W2C [P-31m], Mn migration by the vacancy mechanism, on W's site, paired with a vacancy of W; PBEsol on r2SCAN geometries (remark: the same calculation in r2SCAN missed its lab check; a lower path may be missing); activation energy of diffusion at a fixed vacancy concentration 2.47 eV